| Crystal | Space group | System | Functional | Result |
|---|---|---|---|---|
| half-Heusler ScAuSn | F$\bar{4}$3m | - | PET-MAD-S 1.6 (machine-learned potential) | ΔE$_{f}$ -0.84 eV per atom |
| antifluorite potassium oxide | - | (1 1 0)-oriented surface, 11.2 Å thin film | PBE | conduction band minimum below the vacuum level 1.43 eV |
| rock-salt hafnium carbide | - | neutral H interstitial ($\mathrm{H_{i}}$), 32-atom supercell, referenced to the pure elements | MACE-MPA-0 (machine-learned potential) | E$_{f}$ 0.78 eV |
| Au9 Cd3 Pb1 Sn2 | R3 | - | revPBE | mean atomic volume 23.1 Å³/atom |
| S1 Se1 Sn1 | R3m | neutral S-on-Sn antisite defect (SSn) (site 1 of 2), 24-atom supercell, referenced to the pure elements | PET-OMat-S (machine-learned potential) | E$_{f}$ 2.60 eV |
| HgZnTe2 | P3m1 | (11-20) surface, 6.7 Å film | PBE+D3 | conduction band minimum below the vacuum level 3.68 eV |
| NiAl | R-3m | neutral Ni-on-Al antisite, 32-atom cell | PBE | average outward relaxation of the first-neighbor shell around the defect -0.038 Å; maximum host-atom displacement 0.096 Å |
| Mo2 S6 W1 | Cm | - | PBE+D3(BJ) | mean atomic volume 17.2 Å³/atom |